NbV5Fe2 (I4/mmm) | r2SCAN meta-GGA (remark: doubtful: it includes the strain energy of another functional's geometry) | mixing energy relative to Nb3Fe and V3Fe in the P4/mmm structure: 82.02 meV/atom
Nb2VFe (P4/mmm) | OFR2 (remark: doubtful: it includes the strain energy of another functional's geometry) | mixing energy relative to Nb3Fe and V3Fe in the P4/mmm structure: 9.680 meV/atom